Simulation summary

* single In adatom on the Rh(111) surface: r2SCAN+rVV10 (remark: this method missed its lab check on metal adatoms; the slab's magnetism may be an artefact) ΔE_ads from the free atom (negative = exothermic) -3.727 eV
* isolated Al_ad on Ir(111) (biaxial tension, ε = 1.5%): RPBE (remark: the same calculation in r2SCAN+rVV10 missed its lab check on metal adatoms) ΔE_ads from the free atom (negative = exothermic) -4.090 eV
* isolated W_ad on Ta(110) (biaxial tension, ε = 1.5%): RPBE (remark: the same calculation in r2SCAN+rVV10 missed its lab check on metal adatoms) ΔE_ads from the free atom (negative = exothermic) -6.137 eV
* lone W adatom on the Cr-alloyed Cu(111) surface, with Cr in 25% of top-layer sites: r2SCAN+rVV10 (remark: this method missed its lab check on metal adatoms; functionals disagree on its spin; the added element's arrangement is assumed) ΔE_ads from the free atom (negative = exothermic) -4.125 eV
* a single Re adatom on Si(111), with one F on each top Si atom: rev-vdW-DF2 (remark: the same calculation in r2SCAN+rVV10 missed its lab check on metal adatoms; the adatom is metastable, as it's lower once it enters or rearranges the surface; an idealized termination) ΔE_ads from the free atom (negative = exothermic) -4.079 eV
* single V adatom on a WS2 monolayer: r2SCAN+rVV10 (remark: this method missed its lab check on metal adatoms) ΔE_ads from the free atom (negative = exothermic) -1.929 eV
* single H adatom on the Pd(111) surface: RPBE (remark: not checked against measurements; the slab's magnetism may be an artefact) ΔE_ads from the free atom (negative = exothermic) -2.748 eV
* a single V adatom on Hf(0001): r2SCAN+rVV10 (remark: this method missed its lab check on metal adatoms; the slab's magnetism may be an artefact) ΔE_ads from the free atom (negative = exothermic) -3.945 eV
* lone Cu adatom on the Ga-alloyed Al(111) surface, with Ga in 25% of top-layer sites: DFT (PBEsol) (remark: the same calculation in r2SCAN+rVV10 missed its lab check on metal adatoms; the adatom is metastable, as it's lower once it enters or rearranges the surface; the added element's arrangement is assumed) ΔE_ads from the free atom (negative = exothermic) -3.162 eV
* osmium adatom on graphene: r2SCAN+rVV10 (remark: this method missed its lab check on metal adatoms) ΔE_ads from the free atom (negative = exothermic) -0.882 eV
* lone Co adatom on the Mg-alloyed Ru(0001) surface, with Mg in 25% of top-layer sites: RPBE (remark: the same calculation in r2SCAN+rVV10 missed its lab check on metal adatoms; the added element's arrangement is assumed) ΔE_ads from the free atom (negative = exothermic) -3.867 eV